crystal; symmetry; method; result
CaBi2Cu2O4Te2; I4/mmm; r²SCAN+rVV10; "ε_2 at 3 eV excluding the intraband (Drude) term 1.3; ε_2 at 5 eV excluding the intraband (Drude) term 8.7"
SrLaAgTe3; Pnma; r²SCAN+rVV10 shifted to the HSE06 gap; "refractive index n along [100] at λ = 589 nm 3.18; refractive index along the b axis at 589 nm 3.22; refractive index along the c axis at 589 nm 3.30"